According to r2SCAN, AuGaCl4 (I-4) has an E_form of -0.88 eV per atom. According to LDA, Ni2GaSnAl (P21/m) (remark: doubtful: it includes the strain energy of another functional's geometry) has an E_form of -0.38 eV per atom. According to BEEF-vdW, VNiGe (P-62m) (remark: doubtful: it includes the strain energy of another functional's geometry) has an E_form of -0.28 eV per atom. At the PBEsol level, ZrTa2Mo2C5 (C2/m) shows an E_form of -0.46 eV per atom. According to HSE06, NbPt (Pm-3m) (remark: doubtful: it includes the strain energy of another functional's geometry) has an E_form of -0.32 eV per atom. According to PBEsol, Mg2FeCu3 (R-3m) (remark: not the ground state) has an E_form of 0.05 eV per atom. At the r2SCAN level, Co7Sn (Fm-3m) shows an E_form of 0.12 eV per atom. According to LDA, SrPdCoAl5 (Imm2) (remark: doubtful: it includes the strain energy of another functional's geometry) has an E_form of -0.54 eV per atom. At the rev-vdW-DF2 level, InGaCl6 (C2) shows an E_form of -1.23 eV per atom. According to PBEsol, Ti7Cr (I4/mmm) has an E_form of 0.10 eV per atom. At the mBEEF level, NbMoSi2C4 (P3m1) shows an E_form of 0.21 eV per atom. At the HSE06 level, TiTaIrNi5 (Pmm2) shows an E_form of -0.43 eV per atom. According to PBEsol, NbZr3Se5Te3 (P3m1) (remark: doubtful: it includes the strain energy of another functional's geometry) has an E_form of -0.94 eV per atom. At the HSE06 level, CdBAsO5 (P3121) shows an E_form of -1.66 eV per atom. At the HSE06 level, Mg5RhAg (P4/mmm) shows an E_form of -0.25 eV per atom. According to SCAN, Li5AgO4 (C2/m) (remark: doubtful: it includes the strain energy of another functional's geometry) has an E_form of -1.71 eV per atom.